First-principles data

crystal & symmetry & case & method & work function Φ [eV] & lab value \\
\hline
InOPr3 & Pm-3m & (100) surface, PrIn-terminated, with Pr2O beneath & DFT (r2SCAN) & 2.75 & - \\
PdPt3Y4 & Pm & (100) surface, Y-terminated, with Pd beneath & DFT (r2SCAN) & 3.15 & - \\
Bi2PtY5 & Pnma & (100) surface, Y-terminated, with Y and 2 Bi beneath & r²SCAN+rVV10 & 3.29 & - \\
γ2-Al8Cr5 & - & (10-11) surface, Al-terminated, with Al and 2 Cr beneath & DFT (r2SCAN) & 4.49 & - \\
PPtS4 & P-1 & (01-1) surface, S-terminated, with S and 2 S beneath & r²SCAN+rVV10 & 6.08 & - \\
CuIn3As2Se2 & P-4m2 & (101) surface, ending in As over In and As & r²SCAN+rVV10 & 5.73 & - \\
BaPt4Ge12 & Im-3 & (100) surface, ending in 4 Ge over 4 Pt & DFT (r2SCAN) & 4.74 & - \\
Mo2O6V & P42/mnm & (100) surface, terminated by 3 O, with VMo2 beneath & DFT (r2SCAN) & 5.82 & - \\
SrNi2Sn2 & P4/nmm & (001) surface, ending in Ni over 2 Sn & DFT (r2SCAN) & 4.52 & - \\
HoInMg & P-62m & (10-10) surface, Mg-terminated, with In beneath & DFT (r2SCAN) & 3.95 & - \\
OTi3 & P-31c & (11-22) surface, terminated by 3 Ti, with 2 O beneath & DFT (r2SCAN) & 3.78 & - \\
Sc2RuZn3 & R-3m & (10-11) surface, ending in half a plane of Zn over Sc & DFT (r2SCAN) & 3.32 & - \\
Rh2Y & Fd-3m & (100) surface, terminated by 2 Rh, with Y beneath & DFT (r2SCAN) & 4.25 & - \\
stannite Cu2ZnGeSe4 & I-42m & (110) surface, ending in Cu2Se2 over ZnGeSe2 & DFT (r2SCAN) & 5.56 & - \\
SrRuO3 (SRO) & R-3c & (0001) surface, SrO3-terminated, with Ru beneath & DFT (r2SCAN) & 4.36 & SrRuO3 (perovskite, Pnma): work function 5.2 eV \\
Pt2ScSn & Fm-3m & (100) surface, terminated by half a plane of Pt, with ScSn beneath & DFT (r2SCAN) & 4.51 & - \\